OFR2 gives cubic MoMnIrGe (space group F-43m, #216) (remark: doubtful) a calculated electronic band gap of 0.0 eV.